DFT results

Q: What does ωB97M-V//r2SCAN+rVV10 give for the reaction N-H* + MoO2Cl2 → N-MoO2Cl* + HCl at a full inhibitor layer of aniline (bound by aniline + NH2* → C6H6N* + NH3; 3.8 per nm²), less one molecule per cell, on monoclinic HfO2(001) after amination to coverages of 3.8 nm⁻² bridging NH2 and 3.8 nm⁻² bridging OH (1.06 nm² surface unit cell) (remark: not checked against measurements; an unconfirmed saddle; the slab has a lower form)?
A: The TS energy relative to separated reactants is -0.91 eV, the reaction barrier from the adsorbed state is 0.83 eV and the transition-state energy difference between the inhibited and uninhibited surfaces (inhibited − uninhibited, each at its best site) is -0.06 eV.

Q: What does r2SCAN+rVV10 give for the reaction Ru(tmm)(CO)3 → Ru(tmm)(CO)2* + CO* (Ru(tmm)(CO)3 = tricarbonyl(trimethylenemethane)ruthenium) at a full inhibitor layer of butanoic acid (bound by nPrCOOH → C4H7O2* + ½ H2; 5.6 per nm²), less one molecule per cell, on clean TiN(100) surface (1.78 nm² surface unit cell) (remark: not checked against measurements; a higher saddle may lie on the way; from a constrained structure, not a true saddle)?
A: The TS energy relative to separated reactants is 2.04 eV and the transition-state energy difference between the inhibited and uninhibited surfaces (inhibited − uninhibited, each at its best site) is 2.81 eV.

Task: estimate the optB88-vdW//r2SCAN+rVV10 result for the reaction C4H11O3Si* + H2O → Si(nBu)(OH)3 + OH* at a full inhibitor layer of butyltrihydroxysilane (bound by Si(nBu)(OH)3 → SiC4H11O3* + ½ H2; 5.4 per nm²) on bare Cu(111) slab (1.48 nm² surface unit cell) (remark: r2SCAN+rVV10 missed its lab check on layers' densities and losses; a higher saddle may lie on the way; a lower path may exist).
Answer: TS energy relative to separated reactants 0.40 eV and largest barrier from a minimum on the path itself 0.23 eV

Q: What does rev-vdW-DF2//r2SCAN+rVV10 give for the reaction [C6H5N]H* + SiH3(NiPr2) → [C6H5N]SiH3* + HNiPr2 (SiH3(NiPr2) = (diisopropylamino)silane) at a full inhibitor layer of aniline (bound by aniline → C6H6N* + ½ H2; 2.7 per nm²) on bare W(110) (1.48 nm² cell) (remark: not checked against measurements; an unconfirmed saddle; other bonds change too; the true top may be higher)?
A: The TS energy relative to separated reactants is -0.91 eV and the reaction barrier from the adsorbed state is 0.59 eV.

Task: estimate the r2SCAN+rVV10 result for the reaction Hf(NMe2)4 → C8H23HfN4* + H* (by C-H scission; Hf(NMe2)4 = tetrakis(dimethylamido)hafnium) at a full inhibitor layer of diethyl disulfide (bound by Et2S2 → 2 C2H5S*; 2.5 per nm²) on bare Ru(0001) (1.57 nm² cell) (remark: not checked against measurements; the inhibitors move aside, over an unknown barrier).
Answer: TS energy relative to separated reactants 0.52 eV, reaction barrier from the adsorbed state 1.21 eV, transition-state energy difference between the inhibited and uninhibited surfaces (inhibited − uninhibited, each at its best site) 4.10 eV and reaction energy before product desorption, relative to the separated reactants 0.24 eV

Q: What does r2SCAN+rVV10 give for the reaction O-H* + Ru(EtCp)2 → O-Ru(EtCp)* + EtCpH (Ru(EtCp)2 = bis(ethylcyclopentadienyl)ruthenium) at a full inhibitor layer of phenylphosphonic acid (bound by PhPO3H2 + OH* → PC6H6O3* + H2O; 3.4 per nm²), less one molecule per cell, on amorphous SiO2 surface bearing 4.1 OH groups per nm² (1.45 nm² surface unit cell) (remark: not checked against measurements; from a constrained structure, not a true saddle; one patch of a glass that a learned potential made; the slab has a lower form)?
A: The TS energy relative to separated reactants is 1.59 eV and the reaction barrier from the adsorbed state is 2.43 eV.